First-principles data

[r2SCAN+D4] Te5Ti in Cmcm, No. 63: shear modulus = 11 GPa, modulus of elasticity in tension = 28 GPa
[r²SCAN] KNbS2 in P63/mmc, No. 194: shear modulus = 49 GPa, modulus of elasticity in tension = 122 GPa